{"compound": "TiPo", "space_group": "P6₃/mmc", "method": "r2SCAN meta-GGA", "remark": "doubtful: the average over energy may be far from the value at the Fermi level itself, and can even change the other way", "density of states within about 0.2 eV of the Fermi energy [states/eV per atom]": 0.674}
{"compound": "PtPdAgGa", "space_group": "P4mm", "method": "DFT-LDA", "density of states within about 0.2 eV of the Fermi energy [states/eV per atom]": 0.263, "mean Fermi speed [10⁵ m/s]": 9.002}
{"compound": "Hf₃S₂Se₂Te₂", "space_group": "P3m1", "system": "sheared by +1.8% between the [11̄00] and [0001] axes", "method": "DFT-LDA", "density of states within about 0.2 eV of the Fermi energy [states/eV per atom]": 0.232}
{"compound": "V4Fe5Ge", "space_group": "P4/mmm", "method": "r2SCAN meta-GGA", "remark": "doubtful", "density of states within about 0.2 eV of the Fermi energy [states/eV per atom]": 0.844, "spin polarization near EF [%]": -2.42, "maximum site-projected spin moment [Bohr magnetons]": 2.445}
{"compound": "Zr₂CoNiBi₂", "space_group": "P4̄m2", "method": "r2SCAN meta-GGA", "density of states within about 0.2 eV of the Fermi energy [states/eV per atom]": 0.464, "VRH shear modulus G [GPa]": 61.52, "VRH Young's modulus [GPa]": 158.2, "C11 [GPa]": 199.9, "C12 [GPa]": 101.2, "C13 [GPa]": 68.49}
{"compound": "Pt₃Co₅Pd₂", "space_group": "P3m1", "system": "in the Fe₃Co₅Pd₂ lattice", "method": "r2SCAN meta-GGA", "density of states within about 0.2 eV of the Fermi energy [states/eV per atom]": 0.845, "spin polarization near EF [%]": -66.16, "maximum site-projected spin moment [Bohr magnetons]": 2.149}
{"compound": "Ti₃Fe₄Ga", "space_group": "P4/mmm", "system": "+4.5% biaxial strain parallel to (001)", "method": "r2SCAN meta-GGA", "density of states within about 0.2 eV of the Fermi energy [states/eV per atom]": 0.566, "strain energy per atom [meV per atom]": 60.69, "half-trace of the in-plane stress tensor (compression negative) [GPa]": 16.77}
{"compound": "Co₃CuAl₂", "space_group": "P3m1", "system": "pressure: 1.5 GPa", "method": "v2-sregTM", "density of states within about 0.2 eV of the Fermi energy [states/eV per atom]": 0.645, "spin polarization near EF [%]": -35.96, "maximum site-projected spin moment [Bohr magnetons]": 1.468}